Formula & Case & Method & Remark & Result \\
\hline
bare (111)-oriented aluminum surface & ordered monolayer of the carboxylic acid C11H5F17O2 (R-COOH → RCOO* + ½ H2, R = 1H,1H,2H,2H-perfluorodecyl), 2.42 molecules per nm², 1 per cell & r2SCAN+rVV10 on rev-vdW-DF2 geometries & not checked against measurements; a thicker slab binds a little more weakly & per-molecule reaction energy ΔE_r (from the uncoated surface and gaseous reactant, ΔE_r < 0 favorable) -2.51 eV \\
bare tetragonal SrTiO3(001), SrO-ended & ordered monolayer of the carboxylic acid C11H5F17O2 (R-COOH → RCOO* + H*, R = 1H,1H,2H,2H-perfluorodecyl, H* on a surface anion), 3.3 molecules per nm², 1 per cell & rev-vdW-DF2 & not checked against measurements & per-molecule reaction energy ΔE_r (from the uncoated surface and gaseous reactant, ΔE_r < 0 favorable) -2.75 eV; monolayer formation energy per unit area from the uncoated surface and the gas (negative if favourable) -9.1 eV/nm² \\
uncoated MgO(100) substrate & ordered monolayer of the alcohol C10H5F17O (R-OH → RO* + H*, R = 1H,1H,2H,2H-perfluorodecyl, H* on a surface anion), 3.25 molecules per nm², 2 per cell & optB88-vdW on rev-vdW-DF2 geometries & not checked against measurements; protons moved, so the layer isn't quite the equation's product & per-molecule reaction energy ΔE_r (from the uncoated surface and gaseous reactant, ΔE_r < 0 favorable) -2.03 eV \\
bare (110)-oriented tantalum surface & ordered monolayer of the sulfonic acid C18H38O3S (R-SO3H → RSO3* + ½ H2, R = octadecyl), 3.72 molecules per nm², 2 per cell & optB88-vdW on rev-vdW-DF2 geometries & not checked against measurements & per-molecule reaction energy ΔE_r (from the uncoated surface and gaseous reactant, ΔE_r < 0 favorable) -4.70 eV \\
bare NiAl(110) & ordered monolayer of the thiol C11H25NS (R-SH → RS* + ½ H2, R = 11-aminoundecyl), 4.33 molecules per nm², 1 per cell & BEEF-vdW on rev-vdW-DF2 geometries & not checked against measurements & per-molecule reaction energy ΔE_r (from the uncoated surface and gaseous reactant, ΔE_r < 0 favorable) -1.62 eV; work function Φ of the uncoated substrate 4.93 eV \\
bare (111)-oriented iridium surface & ordered monolayer of the phosphonic acid C2H7O3P (R-PO(OH)2 → RPO3H* + ½ H2, R = ethyl), 3.93 molecules per nm², 1 per cell & r2SCAN+rVV10 on rev-vdW-DF2 geometries & not checked against measurements; a thicker slab probably binds a little more strongly & per-molecule reaction energy ΔE_r (from the uncoated surface and gaseous reactant, ΔE_r < 0 favorable) -1.67 eV \\
uncoated RuAl(110) substrate & ordered monolayer of the amine C4H11N (R-NH2 → RNH2*, R = butyl), 3.99 molecules per nm², 1 per cell & r2SCAN+rVV10 on rev-vdW-DF2 geometries & not checked against measurements; r2SCAN+rVV10's magnetism here may be an artefact & per-molecule reaction energy ΔE_r (from the uncoated surface and gaseous reactant, ΔE_r < 0 favorable) -1.39 eV; work function Φ of the uncoated substrate 4.81 eV \\
bare Rh(111) & ordered monolayer of C6H6O (R-OH → RO* + ½ H2, R = phenyl), 4.6 molecules per nm², 2 per cell & optB88-vdW on rev-vdW-DF2 geometries & not checked against measurements & per-molecule reaction energy ΔE_r (from the uncoated surface and gaseous reactant, ΔE_r < 0 favorable) -0.71 eV \\
bare wurtzite ZnO(10-10) & ordered monolayer of the carboxylic acid C7H6O2 (R-COOH → RCOO* + H*, R = phenyl, H* on a surface anion), 2.39 molecules per nm², 2 per cell & BEEF-vdW on rev-vdW-DF2 geometries & not checked against measurements & per-molecule reaction energy ΔE_r (from the uncoated surface and gaseous reactant, ΔE_r < 0 favorable) -2.35 eV \\
bare Co(0001) & ordered monolayer of the carboxylic acid C12H24O3 (R-COOH → RCOO* + ½ H2, R = 11-hydroxyundecyl), 5.44 molecules per nm², 2 per cell & optB88-vdW on rev-vdW-DF2 geometries & not checked against measurements & per-molecule reaction energy ΔE_r (from the uncoated surface and gaseous reactant, ΔE_r < 0 favorable) -2.55 eV \\
bare rutile TiO2(110) & ordered monolayer of the amine C12H27N (R-NH2 → RNH2*, R = dodecyl), 5.23 molecules per nm², 2 per cell & r2SCAN+rVV10 on rev-vdW-DF2 geometries & not checked against measurements; sensitive to the slab's thickness; not every molecule is bonded to the surface & per-molecule reaction energy ΔE_r (from the uncoated surface and gaseous reactant, ΔE_r < 0 favorable) -1.97 eV \\
uncoated TiN(100) substrate & ordered monolayer of the carboxylic acid C7H5F9O2 (R-COOH → RCOO* + ½ H2, R = 1H,1H,2H,2H-perfluorohexyl), 2.8 molecules per nm², 1 per cell & rev-vdW-DF2 & not checked against measurements & per-molecule reaction energy ΔE_r (from the uncoated surface and gaseous reactant, ΔE_r < 0 favorable) -2.57 eV; monolayer formation energy per unit area from the uncoated surface and the gas (negative if favourable) -7.2 eV/nm²; work function Φ of the uncoated substrate 3.20 eV \\
bare (111)-oriented silver surface & ordered monolayer of the alkyne C14H26 (R-C≡CH → RCC* + ½ H2, R = dodecyl), 3.97 molecules per nm², 2 per cell & optB88-vdW on rev-vdW-DF2 geometries & not checked against measurements & per-molecule reaction energy ΔE_r (from the uncoated surface and gaseous reactant, ΔE_r < 0 favorable) -1.37 eV \\
uncoated GaN(10-10) substrate & ordered monolayer of the phosphonic acid C2H7O3P (R-PO(OH)2 → RPO3H* + H*, R = ethyl, H* on a surface anion), 2.43 molecules per nm², 2 per cell & optB88-vdW on rev-vdW-DF2 geometries & not checked against measurements; protons moved, so the layer isn't quite the equation's product & per-molecule reaction energy ΔE_r (from the uncoated surface and gaseous reactant, ΔE_r < 0 favorable) -5.43 eV \\
uncoated AlN(10-10) substrate & ordered monolayer of the phosphonic acid C6H7O3P (R-PO(OH)2 → RPO3H* + H*, R = phenyl, H* on a surface anion), 2.59 molecules per nm², 2 per cell & r2SCAN+rVV10 on rev-vdW-DF2 geometries & not checked against measurements; protons moved, so the layer isn't quite the equation's product & per-molecule reaction energy ΔE_r (from the uncoated surface and gaseous reactant, ΔE_r < 0 favorable) -7.06 eV \\
bare m-WO₃(001) surface & ordered monolayer of the phosphonic acid C6H6F9O3P (R-PO(OH)2 → RPO3H* + H*, R = 1H,1H,2H,2H-perfluorohexyl, H* on a surface anion), 3.69 molecules per nm², 2 per cell & BEEF-vdW on rev-vdW-DF2 geometries & not checked against measurements; protons moved, so the layer isn't quite the equation's product & per-molecule reaction energy ΔE_r (from the uncoated surface and gaseous reactant, ΔE_r < 0 favorable) -1.91 eV \\